Simulation summary

Within DFT-PBEsol, Pd incorporated on the Nb sublattice ($\mathrm{Pd_{Nb}}$) in NbS [P3m1] (1 in 18) is found to have a mean density of states in a window of roughly ±0.4 eV centred on E$_F$ of 0.528 states/eV per atom.
AsBa$_2$HgSb [P2$_1$/m] was studied in DFT-PBEsol, where its bulk modulus equals 27 GPa.
Within DFT-PBEsol, Cu incorporated on the Ru sublattice ($\mathrm{Cu_{Ru}}$) in N$_2$Ru [Pnnm] (1 in 8) is found to have a mean density of states in a window of roughly ±0.4 eV centred on E$_F$ of 0.449 states/eV per atom.
Cd substituting for Zn in Cu4Zn3 [R-3] (1 in 12) was studied in DFT-PBEsol, where its substitution energy E$_{sub}$ equals 0.47 eV.